DFT results

compound	space group	functional	average volume per atom [A^3/atom]
C15H10BrFO	P-1	r²SCAN+rVV10	10.4
B2 Ru1 Sc1	#62	r2SCAN	11.2